Calculated properties

Within HSE06, MnH2O2 (space group P-3m1) (on the lattice of MgH2O2) is found to have a net moment of 1.00 μB per atom.